Computed values

At the optB86b-vdW on r2SCAN geometries level, Pd diffusion by exchange with a vacancy in Ta$_2$AlC in P6$_3$/mmc (replacing aluminum, with an aluminum-site vacancy as its partner) (remark: the same calculation in r2SCAN missed its lab check) shows an activation energy of diffusion at a fixed vacancy concentration of 0.83 eV.
At the optB86b-vdW on r2SCAN geometries level, In diffusion by exchange with a vacancy in V$_2$N in P-31m (occupying the V lattice site, associated with a missing V atom) (remark: the same calculation in r2SCAN missed its lab check) shows an activation energy of diffusion at a fixed vacancy concentration of 2.22 eV.
According to r²SCAN, Sn diffusion by exchange with a vacancy in RhAl in Pm-3m (replacing aluminum, with an aluminum-site vacancy as its partner) (remark: this method missed its lab check) has an activation energy of diffusion at a fixed vacancy concentration of 1.93 eV.
At the RPBE on r2SCAN geometries level, Be diffusion by exchange with a vacancy in NiAl in Pm-3m (replacing nickel, with a nickel-site vacancy as its partner) (remark: the same calculation in r2SCAN missed its lab check; an upper bound) shows an activation energy of diffusion at a fixed vacancy concentration of 2.17 eV.
At the PBEsol on r2SCAN geometries level, K diffusion by exchange with a vacancy in Ru$_2$Al$_3$ in I4/mmm (replacing aluminum, with an aluminum-site vacancy as its partner) (remark: the same calculation in r2SCAN missed its lab check; an upper bound) shows an activation energy of diffusion at a fixed vacancy concentration of 0.94 eV.
At the optB86b-vdW on r2SCAN geometries level, V migration by the vacancy mechanism in HfN in Fm-3m (on Hf's site, paired with a vacancy of Hf) (remark: the same calculation in r2SCAN missed its lab check) shows an activation energy of diffusion at a fixed vacancy concentration of 3.65 eV.
According to PBEsol on r2SCAN geometries, K diffusion by exchange with a vacancy in Ti$_3$SiC$_2$ in P6$_3$/mmc (replacing silicon, with a silicon-site vacancy as its partner) (remark: the same calculation in r2SCAN missed its lab check) has an activation energy of diffusion at a fixed vacancy concentration of 0.97 eV.
At the r²SCAN level, Ge diffusion by exchange with a vacancy in Ti$_2$CN in I4$_1$/amd (atomically ordered alloy, impurity substituting for titanium and paired with a vacant titanium site) (remark: this method missed its lab check) shows an activation energy of diffusion at a fixed vacancy concentration of 3.61 eV.
At the optB86b-vdW on r2SCAN geometries level, Bi diffusion by exchange with a vacancy in CoSi$_2$ in Fm-3m (replacing silicon, with a silicon-site vacancy as its partner) (remark: the same calculation in r2SCAN missed its lab check) shows an activation energy of diffusion at a fixed vacancy concentration of 0.38 eV.
At the r²SCAN level, Sc diffusion by exchange with a vacancy in WSi$_2$ in I4/mmm (replacing tungsten, with a tungsten-site vacancy as its partner) (remark: this method missed its lab check; may not be converged with the cell's size; an upper bound) shows an activation energy of diffusion at a fixed vacancy concentration of 6.74 eV.
According to r²SCAN, Ir diffusion by exchange with a vacancy in TiAlN$_2$ in I4$_1$/amd (atomically ordered alloy, impurity substituting for nitrogen and paired with a vacant nitrogen site) (remark: this method missed its lab check) has an activation energy of diffusion at a fixed vacancy concentration of 2.43 eV.
At the PBEsol on r2SCAN geometries level, Be diffusion by exchange with a vacancy in RuTi in Pm-3m (replacing titanium, with a titanium-site vacancy as its partner) (remark: the same calculation in r2SCAN missed its lab check; may not be converged with the cell's size; an upper bound) shows an activation energy of diffusion at a fixed vacancy concentration of 3.14 eV.